| Compound | Space group | Case | Functional | Remark | Result |
|---|---|---|---|---|---|
| FePb2 | P42/mnm | - | DFT-PBEsol | not the ground state | longitudinal sound velocity v$_{l}$ (polycrystalline) 2.688 km/s; transverse wave speed c$_{T}$ in a polycrystalline solid 1.768 km/s; Debye temperature Θ$_{D}$ from the average sound velocity 201.0 K |
| V$_{2}$Nb$_{2}$CN$_{3}$ | No. 10 | - | SevenNet-0 (machine-learned potential) | - | isotropic shear modulus μ (Hill approximation) 46.90 GPa; E$_{VRH}$ 133.4 GPa; VRH Poisson's ratio 0.422; longitudinal sound velocity v$_{l}$ (polycrystalline) 6.992 km/s; transverse wave speed c$_{T}$ in a polycrystalline solid 2.567 km/s; Debye temperature Θ$_{D}$ from the average sound velocity 403.2 K |
| TiMoSi | P-62m | - | DFT-HSE06 | - | theoretical VBM–CBM gap 0.00 eV |
| HgAs$_{4}$Sb$_{4}$S | No. 160 | - | WC | - | N(E) within ~0.2 eV of E$_{F}$ 0.226 states/eV per atom |
| Ba4SnP | P4/mmm | - | MS1 | - | N(E) within ~0.2 eV of E$_{F}$ 0.596 states/eV per atom |
| Sc2AlN3 | I4/mmm | +2.25% uniaxial strain along [001], other dimensions held | DFT-PBEsol | without LO-TO splitting | highest optical phonon frequency at Γ 672 cm-1 |
| TiAuAl | Immm | - | rSCAN | - | N(E) within ~0.2 eV of E$_{F}$ 0.828 states/eV per atom; energy per atom referenced to the F-43m structure -3.61 meV/atom |
| ZnCdMg$_{2}$TeSe$_{3}$ | No. 25 | - | GW (G₀W₀@HSE06) | - | theoretical VBM–CBM gap 2.87 eV |
| AgLi$_{2}$AsS$_{4}$ | No. 121 | +1.5% (100) biaxial strain | DFT-r2SCAN | - | lowest zone-centre optic mode frequency (negative when imaginary) 51.56 cm-1; one-third of the trace of the high-frequency dielectric tensor 5.295; direction-averaged n(0) 2.301 |
| Sc$_{2}$TeSe$_{3}$ | No. 1 | - | DFT-HSE06 | - | theoretical VBM–CBM gap 0.73 eV |
| CaK$_{2}$I$_{2}$Br$_{2}$ | No. 8 | - | SevenNet-l3i5+D3(BJ) (machine-learned potential) | - | transverse wave speed c$_{T}$ in a polycrystalline solid 1.494 km/s; Debye temperature Θ$_{D}$ from the average sound velocity 149.4 K |
| BeZnGe2N4 | I-4 | - | PET-OMat-S (machine-learned potential) | - | lowest zone-centre optic mode frequency (negative when imaginary) 190.7 cm-1 |